Relaxed structures from a DFT study of interstitial H near the interface of SiO2 on the polar faces of Al0.25Ga0.75N

They can include metastable forms and reference structures, such as a clean host or a free molecule. Learned potentials proposed many of the starting structures, and made any amorphous part.

A periodic cell (Al20Ga59H7N75O73Si33, net moment 1 μB), relaxed in r2SCAN:
267
Lattice="11.4786 0 0 -0.4415 11.4701 0 0.8757 -0.6175 24.9292" pbc="T T T"
N 2.262 8.842 0.424
N 8.459 7.184 0.488
N 4.587 11.058 0.562
N 9.364 4.158 0.66
N 6.207 4.895 0.723
N 3.261 5.718 0.692
N 0.121 6.446 0.674
N 5.391 7.93 0.659
N 1.833 0.411 0.85
N 7.185 1.904 0.847
N 0.996 3.395 0.825
N 10.716 9.563 0.821
N 7.745 10.322 0.815
N 10.336 1.137 0.91
N 4.093 2.701 0.937
Ga 7.994 5.407 1.235
Ga 1.883 7.03 1.236
Ga 10.257 7.712 1.212
Ga 4.058 9.296 1.19
Ga 6.753 0.084 1.325
Ga 3.704 0.848 1.278
Ga 11.116 4.699 1.312
Ga 7.18 8.517 1.29
Al 1.011 10.064 1.263
Al 0.554 1.659 1.44
Ga 8.972 2.394 1.382
Ga 2.746 3.979 1.405
Al 4.983 6.174 1.352
Al 9.446 10.857 1.407
Ga 5.871 3.171 1.479
N 7.99 5.447 3.22
N 1.931 7.011 3.223
N 10.233 7.72 3.188
N 7.114 8.486 3.235
N 4.064 9.225 3.191
N 1.057 9.984 3.178
N 6.728 0.091 3.277
N 3.682 0.856 3.257
N 0.583 1.649 3.302
N 8.928 2.408 3.325
N 2.765 3.999 3.339
N 11.126 4.69 3.258
N 4.964 6.218 3.253
N 9.398 10.798 3.28
N 5.864 3.208 3.392
Ga 0.124 6.481 3.845
Al 5.378 7.987 3.841
Al 2.339 8.758 3.85
Ga 10.734 9.503 3.832
Ga 1.907 0.331 3.851
Ga 10.277 1.128 3.899
Ga 7.163 1.876 3.944
Ga 4.077 2.654 3.924
Ga 0.989 3.441 3.926
Ga 9.348 4.212 3.901
Al 6.274 4.976 3.901
Al 3.219 5.75 3.885
Ga 8.469 7.22 3.861
Ga 7.614 10.276 3.886
Ga 4.525 11.02 3.889
N 1.888 0.344 5.799
N 10.264 1.119 5.834
N 9.394 4.216 5.849
N 6.274 4.971 5.797
N 3.185 5.755 5.788
N 0.143 6.449 5.817
N 8.469 7.238 5.81
N 5.361 8.022 5.752
N 2.356 8.734 5.771
N 10.716 9.512 5.778
N 7.566 10.31 5.841
N 7.139 1.842 5.882
N 4.065 2.648 5.869
N 0.95 3.45 5.86
N 4.541 11.006 5.858
Al 6.707 0.089 6.448
Ga 0.562 1.628 6.434
Ga 8.928 2.403 6.432
Ga 2.738 3.964 6.442
Al 11.133 4.702 6.43
Al 1.882 6.984 6.4
Ga 10.251 7.731 6.41
Al 4.086 9.249 6.425
Ga 1.007 10.022 6.404
Ga 9.373 10.786 6.406
Ga 3.649 0.84 6.461
Ga 5.846 3.188 6.476
Ga 8.027 5.46 6.495
Ga 4.959 6.242 6.487
Ga 7.125 8.5 6.455
N 6.691 0.109 8.341
N 11.129 4.673 8.316
N 1.884 6.964 8.299
N 10.215 7.744 8.346
N 4.12 9.216 8.336
N 9.364 10.781 8.346
N 3.611 0.878 8.432
N 0.581 1.588 8.383
N 8.918 2.392 8.358
N 5.81 3.225 8.436
N 2.769 3.923 8.386
N 7.978 5.434 8.449
N 7.081 8.47 8.416
N 1 10.08 8.353
N 5.007 6.231 8.483
Ga 10.246 1.113 8.926
Al 4.068 2.677 8.942
Ga 0.078 6.473 8.917
Ga 2.313 8.769 8.927
Ga 7.574 10.274 8.94
Al 1.867 0.342 8.978
Ga 7.148 1.901 9.004
Ga 0.985 3.408 8.995
Ga 9.364 4.173 9.008
Ga 3.217 5.698 9.041
Ga 10.709 9.513 8.975
Ga 4.509 11.009 8.998
Al 6.27 4.947 9.137
Ga 8.46 7.23 9.072
Al 5.374 7.993 9.119
N 4.047 2.694 10.802
N 11.588 6.503 10.835
N 2.286 8.723 10.845
N 1.854 0.387 10.904
N 10.245 1.122 10.876
N 7.211 1.899 10.945
N 0.947 3.336 10.946
N 9.389 4.102 10.929
N 10.68 9.533 10.917
N 7.578 10.293 10.863
N 3.148 5.727 11.046
N 8.473 7.224 11.012
N 4.463 10.98 11.007
N 6.275 4.927 11.109
N 5.326 8.047 11.079
Al 1.823 6.991 11.227
Ga 3.659 0.914 11.272
Ga 9.34 10.79 11.309
Al 0.501 1.58 11.409
Ga 6.705 0.118 11.527
Al 8.95 2.372 11.536
Ga 11.157 4.705 11.493
Ga 5.795 3.08 11.604
Ga 2.708 3.887 11.663
Ga 8.126 5.413 11.687
Ga 10.258 7.749 11.687
Ga 7.168 8.53 11.65
Al 3.919 9.236 11.675
Ga 0.98 10.009 11.678
Ga 4.939 6.229 11.813
O 5.296 2.144 13.129
O 11.664 1.115 13.19
O 9.246 2.162 13.248
H 2.73 3.704 13.182
O 11.437 5.166 13.227
H 10.466 7.867 13.199
O 6.943 -0.081 13.286
O 3.148 9.119 13.254
O 8.754 5.308 13.391
O 7.564 8.922 13.403
O 4.982 6.234 13.65
H 0.918 0.965 13.805
O 9.055 11.078 13.898
Si 10.127 1.117 14.045
Si 7.483 10.387 14.049
Si 10.153 5.277 14.188
Si 5.391 2.373 14.722
O 6.5 3.56 14.934
Si 3.207 9.204 14.872
Si 4.352 6.346 15.132
O 4.239 10.419 15.076
O 3.875 2.719 15.203
O 10.285 4.012 15.2
O 10.208 6.559 15.212
O 3.136 5.249 15.26
O 3.699 7.788 15.416
O 10.726 1.494 15.485
O 1.301 3.218 15.648
O 6.895 10.402 15.561
O 5.89 1.159 15.664
Si 2.831 3.769 15.839
O 1.853 9.498 15.754
Si 5.437 11.041 15.943
Si 11.21 2.994 16.007
O 7.969 5.506 16.056
Si 7.32 4.011 16.248
O 5.386 6.246 16.401
Si 9.106 6.649 16.38
O 8.704 8.228 16.576
O 10.935 9.693 16.702
O 8.378 2.903 16.781
Si 1.006 9.401 17.143
O 3.094 3.811 17.412
Si 9.499 9.381 17.409
O 6.242 4.09 17.468
O 5.068 10.665 17.458
O 10.84 3.064 17.587
O 8.597 10.707 17.7
Si 5.815 5.609 17.838
O 9.674 6.211 17.837
O 1.099 7.968 17.945
Si 9.299 2.917 18.131
O 1.518 10.562 18.187
O 7.112 6.222 18.64
Si 3.228 4.634 18.776
O 4.542 5.588 18.822
O 9.148 1.546 18.948
O 1.945 5.598 18.937
O 9.907 8.877 18.899
Si 5.492 -0.367 19.007
Si 8.643 5.749 19.006
Si 8.569 0.046 19.054
O 8.826 4.134 19.101
O 4.549 0.946 19.178
O 6.997 0.099 19.314
Si 1.485 7.106 19.286
Si 1.746 -0.357 19.712
O 2.12 1.202 19.923
O 3.394 3.462 19.857
O 4.571 9.788 19.852
O 2.731 7.86 19.984
Si 3.592 1.885 20.106
O 11.252 10.865 20.129
Si 10.038 9.816 20.221
O 11.735 6.882 20.346
O 8.728 10.737 20.348
O 9.086 6.449 20.384
Si 3.354 9.157 20.722
O 2.214 10.304 20.775
Si 10.349 7.121 21.136
O 10.21 8.716 21.372
O 4.289 1.915 21.558
O 5.768 -0.238 22.077
O 3.658 8.705 22.261
Si 5.223 1.165 22.613
O 10.207 6.481 22.658
O 6.161 8.635 23.127
O 5.334 4.187 23.205
O 1.556 7.308 23.202
O 8.765 4.11 23.346
O 11.484 4.233 23.265
O 2.734 4.712 23.311
O 6.424 1.939 23.386
O 10.155 1.907 23.361
O 7.41 6.261 23.375
O 8.176 -0.557 23.544
O 1.526 0.888 23.473
O 4.677 6.608 23.507
O 8.736 8.337 23.526
Si 2.676 8.393 23.533
Ga 5.993 10.367 23.505
Ga 1.16 5.571 23.647
O 1.953 9.864 23.647
O 10.314 10.361 23.605
O 4.112 0.629 23.748
Ga 7.003 3.726 23.708
Si 8.965 6.756 23.677
Si 10.185 3.454 23.77
Si 4.185 5.079 23.816
Si 6.147 7.234 23.808
Ga 11.258 0.602 23.859
Si 2.681 -0.058 24.019
Si 8.839 9.863 23.973
H 1.901 2.765 24.729
H 11.54 9.038 24.729
H 8.019 1.26 24.75
H 5.068 2.136 24.855

A periodic cell (Al20Ga59H7N75O73Si33, net moment 1 μB), relaxed in r2SCAN:
267
Lattice="11.4786 0 0 -0.4415 11.4701 0 0.8757 -0.6175 24.9292" pbc="T T T"
N 2.26 8.838 0.418
N 8.457 7.182 0.485
N 4.587 11.055 0.556
N 9.364 4.154 0.654
N 6.207 4.891 0.719
N 3.263 5.714 0.685
N 0.122 6.441 0.67
N 5.391 7.928 0.654
N 1.831 0.405 0.849
N 7.184 1.901 0.843
N 0.997 3.389 0.821
N 10.714 9.558 0.818
N 7.744 10.321 0.812
N 10.335 1.134 0.907
N 4.093 2.697 0.933
Ga 7.994 5.403 1.232
Ga 1.884 7.024 1.233
Ga 10.258 7.707 1.211
Ga 4.058 9.293 1.185
Ga 6.752 0.081 1.323
Ga 3.704 0.844 1.274
Ga 11.116 4.694 1.308
Al 4.984 6.171 1.349
Ga 7.178 8.515 1.289
Al 1.01 10.057 1.261
Al 0.554 1.654 1.439
Ga 8.971 2.39 1.38
Ga 2.748 3.975 1.401
Al 9.446 10.852 1.405
Ga 5.87 3.168 1.477
N 7.991 5.439 3.216
N 4.967 6.211 3.25
N 1.934 7.002 3.22
N 10.235 7.711 3.185
N 7.115 8.479 3.232
N 4.066 9.218 3.186
N 1.059 9.975 3.174
N 6.729 0.084 3.274
N 3.686 0.85 3.252
N 0.585 1.643 3.3
N 8.929 2.402 3.323
N 2.767 3.992 3.334
N 11.128 4.683 3.252
N 9.4 10.791 3.278
N 5.864 3.202 3.389
Ga 1.911 0.324 3.845
Ga 0.128 6.471 3.844
Al 5.379 7.979 3.839
Al 2.342 8.748 3.846
Ga 10.736 9.494 3.829
Ga 10.279 1.121 3.897
Ga 7.163 1.87 3.941
Ga 4.078 2.646 3.925
Ga 0.992 3.436 3.923
Ga 9.352 4.206 3.899
Al 6.276 4.969 3.902
Al 3.223 5.74 3.885
Ga 8.471 7.211 3.858
Ga 7.615 10.27 3.884
Ga 4.526 11.013 3.887
N 5.364 8.01 5.75
N 1.896 0.333 5.789
N 10.268 1.11 5.831
N 9.4 4.21 5.845
N 6.279 4.959 5.799
N 3.191 5.742 5.788
N 0.149 6.434 5.815
N 8.471 7.225 5.807
N 2.364 8.72 5.766
N 10.719 9.499 5.774
N 7.568 10.3 5.84
N 7.139 1.833 5.878
N 4.067 2.638 5.87
N 0.955 3.443 5.854
N 4.545 10.995 5.854
Al 6.707 0.081 6.445
Ga 0.572 1.62 6.423
Ga 8.928 2.399 6.422
Al 11.139 4.687 6.437
Al 1.888 6.971 6.398
Ga 10.255 7.714 6.402
Ga 7.128 8.486 6.449
Al 4.092 9.239 6.425
Ga 1.016 10.012 6.392
Ga 9.376 10.776 6.401
Ga 3.654 0.829 6.464
Ga 5.847 3.178 6.481
Ga 2.74 3.951 6.451
Ga 8.033 5.447 6.5
Ga 4.963 6.231 6.489
N 6.692 0.1 8.34
N 8.916 2.39 8.342
N 11.136 4.649 8.327
N 1.89 6.948 8.295
N 10.221 7.719 8.337
N 4.131 9.207 8.338
N 1.014 10.066 8.335
N 9.368 10.768 8.345
N 3.619 0.862 8.434
N 0.598 1.576 8.361
N 5.813 3.211 8.442
N 2.773 3.907 8.396
N 7.087 8.451 8.41
N 7.986 5.418 8.457
N 5.013 6.218 8.484
Ga 10.262 1.126 8.891
Ga 0.088 6.451 8.917
Ga 2.322 8.755 8.921
Ga 10.731 9.487 8.939
Ga 7.565 10.257 8.92
Al 1.87 0.328 8.98
Ga 7.159 1.892 9.007
Al 4.072 2.66 8.955
Ga 0.992 3.379 9.023
Ga 9.371 4.154 9.026
Ga 3.223 5.684 9.047
Ga 4.515 11 9.011
Al 6.274 4.934 9.143
Ga 8.467 7.215 9.071
Al 5.381 7.978 9.12
N 10.249 1.128 10.816
N 4.05 2.67 10.817
N 11.597 6.484 10.837
N 2.3 8.707 10.833
N 1.861 0.354 10.889
N 7.222 1.887 10.946
N 10.696 9.509 10.878
N 7.581 10.274 10.854
N 0.954 3.297 10.975
N 9.396 4.074 10.955
N 3.159 5.716 11.048
N 8.482 7.209 11.015
N 4.485 10.969 11.037
N 6.279 4.914 11.118
N 5.344 8.034 11.083
Ga 9.368 10.795 11.131
Al 1.833 6.981 11.229
Ga 3.647 0.89 11.291
Ga 6.728 0.113 11.536
Al 0.502 1.519 11.508
Ga 11.173 4.678 11.505
Al 8.968 2.328 11.563
Ga 5.8 3.062 11.605
Ga 7.186 8.517 11.645
Ga 2.71 3.87 11.677
Ga 8.133 5.391 11.692
Ga 10.273 7.739 11.668
Al 3.924 9.214 11.666
Ga 0.983 10.004 11.679
Ga 4.945 6.218 11.826
O 11.663 0.97 13.148
O 5.33 2.126 13.138
H 2.772 3.76 13.199
O 11.435 5.189 13.232
H 10.453 7.895 13.184
O 3.159 9.068 13.246
O 7.135 -0.003 13.291
O 9.227 2.007 13.275
O 8.752 5.312 13.401
O 7.576 8.921 13.425
O 5.007 6.274 13.668
Si 10.343 1.166 14.032
Si 7.41 10.34 14.124
Si 10.154 5.291 14.194
O 9.129 11.003 14.26
Si 5.392 2.401 14.723
H 9.762 10.381 14.67
O 6.514 3.572 14.939
Si 3.183 9.221 14.856
O 4.124 10.52 15.032
O 3.888 2.795 15.184
O 10.284 4.03 15.208
Si 4.386 6.402 15.155
O 10.2 6.581 15.214
O 3.15 5.333 15.291
O 10.798 1.548 15.521
O 3.792 7.872 15.453
O 6.74 10.335 15.584
O 5.872 1.181 15.678
O 1.316 3.35 15.7
O 1.813 9.455 15.733
Si 2.858 3.84 15.85
Si 11.242 3.048 16.03
Si 5.317 11.071 15.952
O 7.97 5.51 16.063
Si 7.323 4.015 16.26
O 5.406 6.271 16.431
Si 9.101 6.647 16.386
O 8.679 8.229 16.574
O 10.89 9.68 16.641
O 8.383 2.912 16.791
Si 0.969 9.397 17.119
O 3.175 3.838 17.417
Si 9.478 9.373 17.415
O 6.248 4.1 17.482
O 4.926 10.683 17.454
O 10.846 3.111 17.609
O 8.581 10.705 17.67
O 9.673 6.225 17.844
Si 5.822 5.617 17.862
O 1.059 7.974 17.936
Si 9.306 2.929 18.136
O 1.446 10.57 18.166
O 7.121 6.232 18.657
Si 3.24 4.652 18.789
O 9.149 1.542 18.935
O 1.947 5.612 18.912
O 4.56 5.599 18.863
O 9.922 8.894 18.892
Si 5.448 -0.349 19.003
Si 8.55 0.051 19.023
Si 8.648 5.752 19.017
O 8.827 4.138 19.115
O 6.973 0.098 19.238
O 4.537 0.979 19.2
Si 1.473 7.113 19.27
Si 1.71 -0.347 19.698
O 2.099 1.207 19.913
O 3.356 3.48 19.877
O 4.554 9.809 19.859
O 2.725 7.87 19.954
Si 3.562 1.903 20.122
O 11.217 10.898 20.138
Si 10.019 9.831 20.223
O 11.735 6.891 20.345
O 8.687 10.726 20.318
O 9.091 6.458 20.39
Si 3.332 9.163 20.711
O 2.178 10.298 20.748
Si 10.353 7.131 21.142
O 10.201 8.728 21.366
O 4.251 1.92 21.579
O 5.771 -0.224 22.065
O 3.64 8.708 22.246
Si 5.211 1.169 22.612
O 10.212 6.491 22.662
O 6.15 8.637 23.12
O 5.339 4.199 23.192
O 1.553 7.303 23.196
O 8.764 4.108 23.339
O 11.481 4.232 23.257
O 2.734 4.709 23.305
O 6.411 1.944 23.384
O 10.156 1.905 23.355
O 7.408 6.263 23.369
O 8.174 -0.557 23.537
O 1.527 0.884 23.47
O 4.671 6.613 23.503
O 8.729 8.338 23.521
Si 2.671 8.388 23.528
Ga 5.989 10.372 23.496
Ga 1.16 5.566 23.645
O 1.945 9.859 23.644
O 10.31 10.36 23.6
O 4.113 0.611 23.75
Ga 7.002 3.728 23.705
Si 8.963 6.758 23.676
Si 10.184 3.452 23.765
Si 4.185 5.08 23.809
Si 6.143 7.236 23.802
Ga 11.258 0.601 23.857
Si 2.677 -0.066 24.02
Si 8.836 9.864 23.971
H 8.02 1.257 24.747
H 1.902 2.758 24.725
H 11.538 9.033 24.726
H 5.073 2.133 24.85

A periodic cell (Al20Ga59H7N75O73Si33, charge -1), relaxed in r2SCAN:
267
Lattice="11.4786 0 0 -0.4415 11.4701 0 0.8757 -0.6175 24.9292" pbc="T T T"
N 2.249 8.836 0.418
N 8.446 7.178 0.486
N 4.572 11.05 0.56
N 9.349 4.152 0.654
N 6.193 4.888 0.719
N 3.247 5.712 0.689
N 0.107 6.44 0.668
N 5.378 7.921 0.658
N 1.819 0.405 0.841
N 7.169 1.897 0.84
N 0.981 3.389 0.819
N 10.703 9.557 0.813
N 7.731 10.313 0.807
N 10.321 1.131 0.902
N 4.078 2.694 0.932
Ga 7.979 5.401 1.236
Ga 1.868 7.024 1.236
Ga 10.244 7.707 1.213
Ga 4.044 9.287 1.193
Ga 6.74 0.077 1.325
Ga 3.688 0.842 1.28
Ga 11.101 4.694 1.31
Ga 7.166 8.509 1.293
Al 0.998 10.058 1.26
Al 0.54 1.653 1.435
Ga 8.956 2.388 1.379
Ga 2.731 3.972 1.406
Al 4.969 6.166 1.354
Al 9.432 10.85 1.402
Ga 5.856 3.164 1.478
N 7.972 5.443 3.216
N 1.915 7.007 3.219
N 10.216 7.715 3.183
N 7.097 8.48 3.232
N 4.047 9.219 3.189
N 1.041 9.979 3.17
N 6.71 0.086 3.27
N 3.666 0.851 3.253
N 0.568 1.645 3.294
N 8.91 2.404 3.317
N 2.748 3.996 3.335
N 11.11 4.687 3.252
N 4.947 6.213 3.251
N 9.381 10.793 3.271
N 5.847 3.203 3.386
Al 5.36 7.982 3.847
Ga 10.718 9.498 3.832
Ga 1.889 0.326 3.853
Ga 10.261 1.123 3.896
Ga 7.146 1.871 3.945
Ga 4.059 2.649 3.927
Ga 0.971 3.437 3.927
Ga 9.332 4.207 3.901
Al 6.257 4.971 3.904
Al 3.201 5.745 3.889
Ga 0.107 6.477 3.851
Ga 8.453 7.216 3.866
Al 2.321 8.754 3.853
Ga 7.597 10.272 3.887
Ga 4.508 11.016 3.894
N 1.868 0.338 5.792
N 10.244 1.116 5.822
N 9.377 4.215 5.842
N 6.255 4.966 5.794
N 3.165 5.754 5.788
N 0.125 6.448 5.817
N 8.451 7.237 5.81
N 5.341 8.02 5.753
N 2.336 8.732 5.767
N 10.697 9.508 5.769
N 7.545 10.307 5.832
N 7.119 1.837 5.876
N 4.044 2.645 5.864
N 0.931 3.449 5.853
N 4.522 11.002 5.856
Ga 0.54 1.624 6.437
Ga 8.91 2.4 6.433
Ga 2.717 3.96 6.449
Al 11.115 4.699 6.435
Al 1.863 6.985 6.41
Ga 10.232 7.733 6.422
Al 4.063 9.245 6.434
Ga 0.984 10.018 6.415
Ga 9.354 10.783 6.406
Al 6.689 0.083 6.455
Ga 3.626 0.837 6.467
Ga 5.825 3.184 6.482
Ga 8.009 5.457 6.499
Ga 4.941 6.238 6.493
Ga 7.107 8.502 6.465
N 6.672 0.104 8.342
N 8.896 2.393 8.346
N 11.11 4.673 8.315
N 1.864 6.971 8.304
N 4.092 9.214 8.341
N 9.342 10.778 8.325
N 3.586 0.877 8.426
N 0.558 1.586 8.368
N 5.786 3.222 8.434
N 2.749 3.922 8.385
N 7.958 5.431 8.445
N 10.195 7.749 8.351
N 7.064 8.474 8.417
N 0.97 10.077 8.353
N 4.987 6.229 8.479
Ga 10.221 1.102 8.941
Ga 0.057 6.474 8.926
Al 1.835 0.341 8.988
Ga 7.133 1.898 9.008
Al 4.044 2.672 8.951
Ga 0.962 3.396 9.008
Ga 9.346 4.167 9.013
Ga 3.195 5.699 9.048
Ga 2.283 8.778 8.956
Ga 10.671 9.528 9.008
Ga 7.572 10.28 8.967
Ga 4.486 11.011 9.005
Al 6.25 4.944 9.141
Ga 8.441 7.228 9.075
Al 5.356 7.993 9.119
N 10.208 1.125 10.843
N 4.02 2.684 10.808
N 11.568 6.505 10.839
N 1.824 0.364 10.888
N 7.187 1.901 10.939
N 0.934 3.331 10.942
N 9.369 4.104 10.928
N 2.247 8.744 10.877
N 10.644 9.554 10.93
N 7.575 10.299 10.876
N 3.128 5.737 11.041
N 8.452 7.22 11.008
N 4.437 10.982 11.002
N 6.255 4.924 11.106
N 5.309 8.041 11.066
Al 1.8 7.001 11.238
Ga 3.609 0.904 11.28
Ga 6.684 0.118 11.517
Al 0.468 1.564 11.487
Al 8.939 2.364 11.545
Ga 11.144 4.694 11.494
Ga 9.326 10.825 11.471
Ga 5.773 3.073 11.604
Ga 7.152 8.535 11.638
Ga 2.679 3.885 11.668
Ga 8.112 5.409 11.692
Ga 10.235 7.764 11.685
Al 3.911 9.233 11.675
Ga 0.923 10.043 11.682
Ga 4.921 6.227 11.811
O 11.66 1.137 13.134
O 5.294 2.144 13.132
H 2.748 3.76 13.187
O 11.423 5.165 13.225
H 10.431 7.855 13.198
H 0.839 10.029 13.208
O 6.883 -0.118 13.276
O 9.194 2.15 13.251
O 3.254 9.065 13.28
O 8.738 5.309 13.397
O 7.544 8.905 13.395
O 4.976 6.21 13.649
O 9.072 11.066 13.655
Si 10.253 1.133 13.915
Si 7.504 10.396 13.988
Si 10.142 5.254 14.19
Si 5.387 2.358 14.725
O 6.49 3.55 14.95
Si 3.256 9.163 14.891
Si 4.352 6.304 15.134
O 4.313 10.345 15.138
O 3.875 2.689 15.216
O 10.276 3.994 15.201
O 10.203 6.54 15.215
O 3.137 5.211 15.264
O 10.648 1.455 15.456
O 3.696 7.736 15.455
O 7.001 10.452 15.533
O 1.282 3.199 15.65
O 5.897 1.143 15.661
Si 2.809 3.727 15.831
O 1.891 9.466 15.764
Si 5.519 11.028 15.939
Si 11.188 2.923 15.964
O 7.978 5.474 16.084
Si 7.322 3.978 16.261
O 5.405 6.202 16.392
Si 9.114 6.625 16.389
O 8.708 8.203 16.6
O 10.945 9.665 16.714
O 8.367 2.865 16.797
Si 1.023 9.378 17.133
O 3.083 3.784 17.408
Si 9.51 9.357 17.424
O 6.249 4.058 17.489
O 5.208 10.657 17.474
O 10.843 3.011 17.561
O 8.6 10.674 17.743
Si 5.826 5.581 17.836
O 9.689 6.196 17.848
O 1.107 7.947 17.95
Si 9.315 2.883 18.123
O 1.538 10.535 18.185
O 7.121 6.192 18.651
Si 3.236 4.614 18.761
O 4.545 5.577 18.81
O 1.956 5.577 18.948
O 9.928 8.854 18.915
Si 5.539 -0.386 19.016
O 9.165 1.525 18.971
Si 8.657 5.719 19.006
Si 8.591 0.027 19.092
O 8.853 4.107 19.1
O 4.573 0.916 19.164
Si 1.494 7.085 19.285
O 7.025 0.088 19.402
Si 1.77 -0.373 19.699
O 3.424 3.445 19.844
O 4.591 9.763 19.842
O 2.14 1.188 19.899
O 2.734 7.849 19.989
Si 3.614 1.865 20.081
O 11.282 10.844 20.136
Si 10.068 9.794 20.233
O 9.095 6.423 20.389
O 11.746 6.852 20.352
O 8.765 10.721 20.382
Si 3.369 9.145 20.716
O 2.244 10.305 20.771
Si 10.359 7.098 21.136
O 10.24 8.693 21.383
O 4.299 1.897 21.54
O 5.748 -0.262 22.086
O 3.659 8.692 22.261
Si 5.217 1.151 22.608
O 10.206 6.465 22.664
O 6.157 8.622 23.128
O 5.317 4.167 23.211
O 1.548 7.302 23.197
O 8.751 4.096 23.338
O 11.476 4.219 23.263
O 2.721 4.707 23.308
O 6.42 1.924 23.377
O 10.142 1.899 23.355
O 7.404 6.251 23.374
O 8.162 -0.567 23.539
O 1.511 0.88 23.464
O 4.673 6.592 23.502
O 8.732 8.329 23.514
Si 2.668 8.387 23.527
Ga 5.979 10.352 23.514
Ga 1.146 5.566 23.644
O 1.947 9.86 23.634
O 10.3 10.355 23.598
O 4.095 0.634 23.742
Ga 6.991 3.712 23.707
Si 8.959 6.749 23.675
Si 10.172 3.446 23.767
Si 4.172 5.068 23.816
Si 6.139 7.221 23.809
Ga 11.245 0.595 23.854
Si 2.669 -0.063 24.011
Si 8.826 9.855 23.966
H 8.003 1.252 24.744
H 1.886 2.762 24.723
H 11.527 9.029 24.72
H 5.046 2.129 24.849
